Simulation summary

zincite (zinc monoxide), Na_{Zn}–S_{O} center, charge 0, spin 1/2, about C3v symmetry, nucleus: Zn with 3 O at 1.93 to 1.96 Å and 1 S at 2.28 Å, 2.28 Å from the atom with the most spin, mean of 3 alike by r2SCAN on HSE06 geometries (remark: this charge is never the stable one; the isotropic part lacks core polarization) → isotropic ⁶⁷Zn hyperfine coupling a -11.0 MHz, axial ⁶⁷Zn hyperfine coupling b (A∥ = a + 2b) -1.33 MHz